ordered YOI$_{0.75}$Br$_{0.25}$ (Cm) by DFT (LDA) -> calculated E$_{g}$ 2.89 eV
PdCu$_{4}$Sb (F-43m), P = 12 GPa by hybrid DFT (HSE06) -> calculated E$_{g}$ 0.00 eV